According to r2SCAN+rVV10, EtOH adsorbed on Si0.5Ge0.5(100)-(2×1), with one H on each dimer atom (adsorbed as the whole molecule, 0.82 per square nanometre) (remark: one random arrangement of the alloy) has a shortest non-bonded adsorbate O to surface Ge distance of 3.22 Å.